Computed values

crystal, symmetry, system, theory, remark, formation energy from the elements [eV per atom], measured
Sr2Mn2GeO7, P-421m, -, PBE+U, -, -2.42, -
Ba4Co2O7, Cmce, -, PBE+U, -, -2.39, -
NaLiSe2, P3m1, P3m1 order with 25% unlike pairs, PET-OMat-S (machine-learned potential), -, -0.84, -
SnH, P42/mmc, -, revTPSS, doubtful: it includes the strain energy of another functional's geometry, 0.41, -
Hf3CoPd2Ge3, Amm2, -, optB88-vdW, doubtful: it includes the strain energy of another functional's geometry, -0.71, -
La2CoTiO6, Fm-3m, -, r2SCAN, not the ground state; doubtful: it includes the strain energy of another functional's geometry, -3.14, -
cubic ZrO2, Fm-3m, -, PBE, doubtful: it includes the strain energy of another functional's geometry, -3.36, "ZrO2 (baddeleyite, P21/c): formation enthalpy = -258.2 kcal/mol"
Ir3Al, P-3m1, -, PBE, -, -0.31, -